Computed values

1. PuInCsSe₃ (P2₁/m): r2SCAN+rVV10 NN In–Se separation 2.66 Å, NN Pu–Se separation 2.86 Å, NN Cs–Se separation 3.59 Å
2. CaBi2F8 (I4/mmm): r2SCAN NN Bi–F separation 2.37 Å, NN Ca–F separation 2.37 Å
3. Li2Tl2MgF6 (R-3m): r2SCAN energy above the convex hull 71 meV per atom, atomization energy per atom 4.13 eV per atom, density 5.92 g/cc, DFT+SOC formation energy -2.790 eV per atom
4. La2Co3As4 (P-4m2): r2SCAN occupied As 4s band centre relative to E_F -11.47 eV, arsenic 4p occupation number per atom 3.6, occupied As 4p band centre relative to E_F -3.77 eV